Calculated properties

| compound | space group | case | method | result |
|---|---|---|---|---|
| tetragonal LiSrGaP2 | I-4m2, No. 119 | - | DFT (PBEsol) | VRH shear modulus G 28.50 GPa; VRH-averaged elastic modulus E 73.58 GPa; C11 139.3 GPa; C12 13.76 GPa; C13 29.04 GPa |
| tetragonal NbFeZn2 | P4/mmm, No. 123 | - | PET-OMat-S (machine-learned potential) | VRH shear modulus G 51.60 GPa; VRH-averaged elastic modulus E 136.2 GPa; C11 199.2 GPa; C12 80.50 GPa; C13 104.2 GPa; C33 158.8 GPa |
| rhombohedral SnSi9 | R3m, No. 160 | - | GFN1-xTB (tight binding) | VRH shear modulus G 38.89 GPa; VRH-averaged elastic modulus E 100.2 GPa; C11 134.2 GPa; C12 52.38 GPa; C13 44.68 GPa; C33 155.5 GPa |
| trigonal Ta3Zr2CrN6 | P3m1, No. 156 | - | PET-OMat-S (machine-learned potential) | VRH shear modulus G 138.7 GPa; VRH-averaged elastic modulus E 352.4 GPa; C11 390.1 GPa; C12 129.9 GPa; C13 203.1 GPa; C33 501.2 GPa |
| rhombohedral Sn3Si5 | R3m, No. 160 | - | MACE-MPA-0 (machine-learned potential) | VRH shear modulus G 25.63 GPa; VRH-averaged elastic modulus E 68.63 GPa; C11 106.8 GPa; C12 54.34 GPa; C13 48.29 GPa; C33 124.5 GPa |
| HgS | P63mc | started as P63mc (form 1) | Stillinger-Weber (force field) | VRH shear modulus G 24.23 GPa; VRH-averaged elastic modulus E 65.03 GPa; C11 102.7 GPa; C12 54.02 GPa; C13 49.01 GPa; C33 107.7 GPa |
| rhombohedral Cd5SeTe4 | R3m, No. 160 | - | PET-OMat-S (machine-learned potential) | VRH shear modulus G 13.52 GPa; VRH-averaged elastic modulus E 36.05 GPa; C11 57.77 GPa; C12 26.88 GPa; C13 23.21 GPa; C33 62.33 GPa |
| tetragonal Ga3As2Sb | I-4m2, No. 119 | - | r2SCAN meta-GGA | VRH shear modulus G 42.04 GPa; VRH-averaged elastic modulus E 103.7 GPa; C11 128.2 GPa; C12 21.02 GPa; C13 44.85 GPa |
| orthorhombic WMoN2 | Pmm2, No. 25 | - | PET-OMAD-S (machine-learned potential) | VRH shear modulus G 116.9 GPa; VRH-averaged elastic modulus E 314.8 GPa |
| monoclinic PtCoNi2Si8 | Cm, No. 8 | - | SevenNet-0 (machine-learned potential) | VRH shear modulus G 14.51 GPa; VRH-averaged elastic modulus E 42.19 GPa |
| cubic Mn3Sb | Pm-3m, No. 221 | - | SevenNet-l3i5 (machine-learned potential) | VRH shear modulus G 89.26 GPa; VRH-averaged elastic modulus E 231.4 GPa; C11 286.3 GPa; C12 140.5 GPa; C44 102.2 GPa; VRH Poisson's ratio 0.296 |
| rhombohedral Sn2SSe | R-3m, No. 166 | - | DFT-LDA | VRH shear modulus G 34.72 GPa; VRH-averaged elastic modulus E 87.64 GPa; C11 106.1 GPa; C12 31.08 GPa; C13 47.79 GPa; C33 87.36 GPa |